Calculated properties

| Crystal | Theory | Remark | Electron injection barrier [eV] | Hole injection barrier [eV] |
|---|---|---|---|---|
| Fd-3m LaRh2(110) on Cc Cu2GeSe3(010) | r2SCAN+rVV10 with HSE06 band edges | this method failed a lab check: a barrier's change between two metals on one substrate | -0.09 | 0.57 |
| B(01-12) contacted by TiSi(210) | r2SCAN+rVV10 with HSE06 band edges | this method failed a lab check: a barrier's change between two metals on one substrate | 1.31 | 0.74 |
| film of AuSb2 on InAlAs2(001) | r2SCAN with HSE06 band edges | this method failed its lab check | 0.79 | 0.57 |
| film of MoSi2 on Si(110), with Zr segregated at the interface | r2SCAN with HSE06 band edges | this method failed its lab check | 0.44 | 0.68 |